{"formula": "NbAs", "sg": "No. 109", "case": "As 3d5/2 core level", "xc": "HSE06", "remark": "The crystal has few states at the Fermi level, so the lifted electron may raise that level in the supercell, and the energy with it. In r2SCAN such crystals' lines lay up to 0.8 eV above those with the electron taken out", "electron binding energy with the Fermi level taken as zero [eV]": 40.55}